Calculated properties

Task: estimate the LDA on r2SCAN+rVV10 geometries result for a free-standing (101) film of 6 cation layers cut from tetragonal (P42/nmc) ZrO2 (indexed on a 3.6 × 3.6 × 5.2 Å cell, bare) (remark: not checked against measurements).
Answer: surface energy γ (mean of both faces) 1.41 J/m^2, energy with respect to the bulk monoclinic (P21/c) phase 388.7 meV per cation, bulk energy of the parent phase with respect to monoclinic P21/c bulk 54.7 meV per cation and absolute difference in E_vac between the top and bottom surfaces 0.00 eV

Q: What does HSE06 on r2SCAN geometries give for an In atom (neighbours O at 2.13, 2.13, 2.14 and 2.22 Å; H at 1.75 Å; nearest metal In at 3.31 Å; 1.75 Å from the defect) at interstitial H (charge -1; as H on metal; nearest metals In at 1.8 Å, Ga at 2.7 Å, In at 2.9 Å, Ga at 3.3 Å and Ga at 3.7 Å) in amorphous phase of In-Ga-Zn-O with 2:2:1 cation stoichiometry (remark: such values missed their lab check, which had only other elements; a learned potential made the glass; usually not the lowest form at this charge; includes a lasting rearrangement of the glass)?
A: The ¹¹⁵In NMR quadrupolar coupling parameter C_Q is -316 MHz and the quadrupolar asymmetry parameter ηQ is 0.68.

Task: estimate the r2SCAN result for a Zn atom (bonded to 4 O; 3.48 Å from the defect) at an O vacancy holding two H (charge 0; as two H on metals; the missing O was bonded to 2 In and 1 Ga; nearest metals Ga at 1.9 Å, In at 2.0 Å, In at 2.5 Å, Zn at 3.1 Å and Ga at 3.4 Å) in amorphous InGaZnO4 (cooled at 3 K/ps) (remark: not checked against measurements; a learned potential made the glass; with the core hole its sign may differ).
Answer: initial-state ΔBE(Zn 1s) vs. the Zn mean in the defect-free film -0.16 eV and initial-state Zn 1s core-level shift (CLS) from the same atom's binding energy in the pristine structure -0.41 eV

Q: What does transition-state theory on PBE0-D3(BJ) on r2SCAN+rVV10 geometries give for one H2O molecule in amorphous SiOₓ with x = 1.75 (modelled as Si40O70) (remark: not checked against measurements; the glass is a bond-switching model; may hold only below about 10^3 Pa; uncertain by an order of magnitude or more; a real film may be far more permeable)?
A: The 5-cell median of log₁₀ permeability at 25 °C in the dilute limit, with permeability in mol·m/(m²·s·Pa) is -23.2.

Task: estimate the r2SCAN+rVV10 result for a C atom (in C5H13AlO; bonded to 3 H and Al; one of 2 alike) of reacted AlMe2(OiPr) (inserted into a surface Si-O bond) on dehydrated a-SiO2 surface carrying free OH groups (1.4 per nm²) alongside strained, exposed Si atoms (surface coverage 0.69 nm⁻²) (remark: one small patch, and a learned potential made the glass; the surface is metastable, as it has a lower form; other products may be lower).
Answer: minimum C–H bond length 1.09 Å, largest bond length d(C–H) 1.10 Å, carbon–aluminum bond length 1.96 Å and vertical distance above the highest heavy atom of the adsorbate-free surface 0.9 Å

Q: What does r2SCAN give for an O atom (bonded to 3 Ga; 2.72 Å from the defect) at an O vacancy holding two H (charge 0; as two H on metals; the missing O was bonded to 2 Ga and 1 Zn; nearest metals Ga at 1.7 Å, Zn at 2.0 Å, Ga at 2.0 Å, Ga at 3.1 Å and In at 3.4 Å) in amorphous phase of In-Ga-Zn-O with 1:3:2 cation stoichiometry (remark: such values missed their lab check; a learned potential made the glass)?
A: The ¹⁷O C_Q is 5.59 MHz and the quadrupolar asymmetry parameter ηQ is 0.09.

Task: estimate the optB88-vdW//rev-vdW-DF2 result for the reaction CH3CNHCH* → CH3CNHC* + H* on Ru(10-15) (remark: not checked against measurements).
Answer: surface reaction energy ΔE, each adsorbate in its own cell -0.64 eV

Q: What does r2SCAN+rVV10 give for the reaction C4H7O* → C3H7* + CO* at a full inhibitor layer of butanoic acid (bound by nPrCOOH → C4H7O* + O* + ½ H2; 3.9 per nm²) on bare molybdenum(110) (1.54 nm² surface unit cell)?
A: The partial charge of the reacting Mo atom at the transition state from Bader analysis is 0.75 e.

Q: What does rev-vdW-DF2 give for CF3COOH adsorbate on the clean (110) surface of tungsten (molecular adsorption, coverage 0.88 nm⁻²)?
A: The length of the shortest adsorbate-to-surface C-W bond is 2.21 Å.

Task: estimate the ωB97M(2)//PBE0-D3(BJ) result for the gas-phase reaction Al(C2H5)2(CH3O) → Al(C2H5)(CH3O) + C2H5 (remark: not checked against measurements).
Answer: molar reaction enthalpy at 298 K 323.7 kJ mol⁻¹

Q: What does DD-PBE0 give for a V_O filled by two H in amorphous In-Zn-O, In:Zn = 1:1 (mean across sites) (remark: a learned potential made the glass; not checked against measurements)?
A: The lowest Em for one H jump from metal to metal, charge 0 is 0.66 eV.

Task: estimate the r2SCAN result for an O atom (bonded to 3 In and 1 Ga; 3.61 Å from the defect) at interstitial H (charge +1; as a hydroxyl; nearest metals Ga at 2.4 Å, In at 2.6 Å, In at 2.6 Å, In at 2.9 Å and In at 3.2 Å) in amorphous InGaO_x (In/Ga = 1/1) (remark: such values missed their lab check; a learned potential made the glass).
Answer: ¹⁷O C_Q 1.65 MHz and quadrupolar asymmetry parameter ηQ 0.78

Q: What does r2SCAN-D4/SMD//B3LYP-D4 give for HF-mediated Ga–P bond scission in the GaP model cluster Ga(OH)2(H2O)-PH2 in water (pathway with the entering group first bound to the metal, at 1 M etchant with 3 more explicit waters) (remark: this method missed its lab check; in ωB97M-V/SMD it lies below a neighboring minimum, so is no barrier from that side; includes the metal's uptake of water; the metal may hold too few waters)?
A: The ΔG(TS3, Ga–P cleavage) vs. separated reactants at 25 °C is -20.9 kJ mol⁻¹.

Task: estimate the HSE06-D3//r2SCAN+rVV10 result for MoF6 adsorbed on a free monolayer of h-BN (coverage 0.74 per nm², intact) (remark: not checked against measurements).
Answer: adsorption energy (negative if bound) -0.29 eV

Task: estimate the HSE06 ΔSCF on r2SCAN+rVV10 geometries result for a Zr atom (bonded to 4 Cl, and to 2 O of the surface) of intact adsorbed ZrCl4 on hydroxylated monoclinic HfO2(-111) surface (2.3 terminal OH/nm², 2.3 bridging OH/nm²) (surface coverage 0.76 nm⁻²) (remark: its lab check passed, but had no case like this; its calibration, in a metal, may not carry over; at best metastable, as a reacted form is lower; a bond of the surface opens; less sure for a transition metal in a compound).
Answer: Zr 3d5/2 XPS peak position on a binding-energy scale zeroed at the adsorbate-free surface's vacuum level and calibrated with one measured line 187.43 eV

Q: What does r2SCAN on HSE06 geometries give for a nearest-neighbor Ge_Si–V_Si pair in diamond cubic Si in Fd-3m (charge +1, spin 1/2, about Cs symmetry, nucleus: Si with 3 Si at 2.34 Å, with the most spin) (remark: sensitive to the k-mesh)?
A: The ∫(ρ↑ − ρ↓) dV over the atom's Voronoi cell is 0.524 electrons.